- CaPd2In2 (P4/nmm): r2SCAN reflectance (450 nm) 53 %, reflectance (550 nm) 72 %, reflectance (633 nm) 72 %, reflectance (650 nm) 72 %
- Bi2In4S9 (P21/m): r²SCAN+rVV10 shifted to the HSE06 gap refractive index at long wavelengths 2.85, electronic permittivity 8.10, refractive index at 589 nm 3.14, birefringence at long wavelengths 0.091, birefringence at 589 nm 0.107, onset of direct absorption at 1 per μm 2.69 eV
- V5Ru4Pt (P4/mmm), 99Ru Mössbauer spectrum: r2SCAN mean isomer shift against Ru metal 0.11 mm/s
- TiV2Sn (P42/mmc): r2SCAN permittivity at 633 nm (ε1) 4.7, permittivity at 633 nm (ε2) 23